bare Ru(0001) versus amorphous TiO2 with 4.1 OH per nm², initial uptake of bis(cyclopentadienyl)ruthenium with no inhibitor, precursor at 10 Pa / transition-state theory on optB88-vdW//r2SCAN+rVV10 (no better than guessing on published processes) (remark: r2SCAN+rVV10 missed its lab check on sticking probabilities; first steps on ideal surfaces, not a film's selectivity; one patch of a glass that a learned potential made; this approach missed its lab check on selectivity; uptake on Ru(0001) may be too high) / log10 of the uptake rate ratio of Ru(0001) to TiO2 at 250 °C: 8.3 / log10 of the uptake rate ratio of Ru(0001) to TiO2 at 350 °C: 7.7